DFT-PBEsol run on La3NiSn in P63/mmc finished: formation energy = -0.46 eV/atom
DFT-r2SCAN run on trigonal ordered In₀.₇₅Ga₀.₂₅P₀.₂₅As₀.₇₅ in P3m1, No. 156 finished: formation energy = -0.37 eV/atom
DFT-HSE06 run on Cr2Cu2SbS6 in C2/m finished: formation energy = -0.58 eV/atom
PET-MAD-S 1.6 (machine-learned potential) run on monoclinic ordered Cs₁.₅Rb₀.₂₅K₀.₂₅AuP in Cm, No. 8 finished: formation energy = -0.57 eV/atom
DFT-PBEsol run on MgCr5Te8 in F-43m finished: formation energy = -0.16 eV/atom
optB86b-vdW run on rhombohedral I₆Na₂Pt in R3̄, No. 148 (remark: doubtful: it includes the strain energy of another functional's geometry) finished: formation energy = -0.98 eV/atom
DFT-PBEsol run on tetragonal In₃Zn₂ in P4/mbm, No. 127 finished: formation energy = 0.08 eV/atom
DFT-HSE06 run on triclinic ordered Al₀.₇₅Ga₁.₂₅NP in P1, No. 1 finished: formation energy = -0.54 eV/atom
DFT-PBEsol run on orthorhombic AsCdGeP in I2₁2₁2₁, No. 24 finished: formation energy = -0.07 eV/atom
DFT-HSE06 run on Si5CGe4 in Cm (remark: doubtful: it includes the strain energy of another functional's geometry) finished: formation energy = 0.21 eV/atom
HSE06+D3(BJ) run on trigonal HfS₂Se₈Sn₄ in P3m1, No. 156 (remark: doubtful: it includes the strain energy of another functional's geometry) finished: formation energy = -0.68 eV/atom
DFT-r2SCAN run on La2CoIn in Cmcm finished: formation energy = -0.29 eV/atom
DFT-PBEsol run on Sc2Ti2Sn2N in I4/mmm finished: formation energy = -1.07 eV/atom
MS1 run on monoclinic Fe₂N₃S in Pm, No. 6 (remark: doubtful: it includes the strain energy of another functional's geometry) finished: formation energy = 0.16 eV/atom
WC run on triclinic ordered Zr₀.₅Ti₀.₅Si₂ in P1̄, No. 2 (remark: doubtful: it includes the strain energy of another functional's geometry) finished: formation energy = -0.66 eV/atom
rMS-RPBEl run on triclinic ordered Cu₂GeSTe₁.₅Se₀.₅ in P1, No. 1 (remark: doubtful: it includes the strain energy of another functional's geometry) finished: formation energy = -0.09 eV/atom